Computed values

α-cristobalite SiO2(101) with 4.9 single silanols per nm², etch step (*O)Si(CH3)3 + HF(g) + NH3(g) → *OH + NH3(g) + SiF(CH3)3(g) (HF breaking the last Si-O back bond, with NH3 as the proton's relay), 1.63 nm² cell / r2SCAN+rVV10 / ΔE_ZPE (coadsorption of both molecules, before reaction): 0.20 eV
AlN(0001) surface with three quarters of its outermost Al atoms capped by OH and the remainder by H2O, etch step *Al + *OH + HF(g) + H2O(g) → *Al-F + H2O(g) + H2O(g) (HF turning OH into H2O, with H2O as the proton's relay), 1.00 nm² slab model / r2SCAN+rVV10 (remark: the polar slab has an unscreened field; the surface is metastable, as it has a lower form) / ΔE_ZPE (coadsorption of both molecules, before reaction): 0.19 eV
(111)-oriented Si with 100% of its top-layer atoms carrying one CH3 apiece, etch step (*Si)3Si(CH3) + H2O(g) + H2O(g) → (*Si)2Si(CH3)(OH) + *SiH + H2O(g) (H2O breaking the Si-Si back bond, with a second H2O as the proton's relay), 1.15 nm² slab model / r2SCAN+rVV10 / ΔE_ZPE (coadsorption of both molecules, before reaction): 0.11 eV / ZPE(separated products) − ZPE(separated reactants): 0.04 eV